Calculated properties

Crystal; Space group; System; measured; Method; Result
tetragonal Pd8 Pt11 Zn5; #123; -; -; PBEsol; "density 15.88 g/cm³; states at Fermi level 0.93 per eV per atom"
orthorhombic In1 Ir2 Y2; #71; -; -; r2SCAN; "density 10.46 g/cm³; energy above competing phases -23 meV/atom; states at Fermi level 0.67 per eV per atom"
orthorhombic Cs2 O3 Zr1; #63; -; density = 5.2 g/cm³ (orthorhombic, theoretical (X-ray) density); r²SCAN+rVV10; "density 5.27 g/cm³; energy above competing phases -82 meV/atom; cohesive energy 5.41 eV/atom"
tetragonal Pd3 Sb1; #139; -; -; r2SCAN; "density 11.17 g/cm³; states at Fermi level 0.26 per eV per atom"
orthorhombic Ag1 Ca1 Sn1; #62; -; -; r2SCAN; "density 6.00 g/cm³; energy above competing phases 24 meV/atom; cohesive energy 3.28 eV/atom; states at Fermi level 0.42 per eV per atom"
ThB2; P6/mmm; -; -; PBEsol; "density 10.66 g/cm³; states at Fermi level 0.30 per eV per atom"
RbIr2As2; I4/mmm; -; -; r2SCAN; "density 9.04 g/cm³; energy above competing phases -103 meV/atom; cohesive energy 4.69 eV/atom; states at Fermi level 0.25 per eV per atom"
orthorhombic Cl4 In2 Zn1; #62; -; -; r²SCAN+rVV10; "density 3.67 g/cm³; energy above competing phases 12 meV/atom; cohesive energy 2.92 eV/atom"
Zr2InC MAX phase; #194; -; density = 7.1 g/cm³; PBEsol; "density 7.17 g/cm³; states at Fermi level 0.27 per eV per atom"
monoclinic LiC2H; #11; -; -; r²SCAN+rVV10; "density 1.06 g/cm³; energy above competing phases 512 meV/atom; cohesive energy 4.57 eV/atom"
monoclinic B2 Na3 O6 Sc1; #14; -; -; r2SCAN; "density 2.91 g/cm³; cohesive energy 5.73 eV/atom"
Ta3Te3Se; P63/m; no spin; -; r²SCAN+rVV10; "density 9.94 g/cm³; cohesive energy 5.50 eV/atom; states at Fermi level 0.385 per eV per atom"